Computed values

formula, symmetry, theory, atomic volume [A^3/atom]
tetragonal K2Mg2InCl7, I4/mmm, r2SCAN+rVV10, 25.5
orthorhombic Y3PtSe2, Fddd, DFT-r2SCAN, 24.6
monoclinic PdV2Te6, C2/m, r2SCAN+rVV10, 25.4
cubic PaFe4P12, Im-3, DFT-r2SCAN, 13.7
monoclinic NaSrAmWO6, Cm, DFT-r2SCAN, 13.4
monoclinic Cs6SI2Br2, C2/m, r2SCAN+rVV10, 55.3
SrZrPt2Ga2, P-3m1, DFT-r2SCAN, 20.9
rhombohedral KTl2MoCl6, R-3m, r2SCAN+U+rVV10, 32.1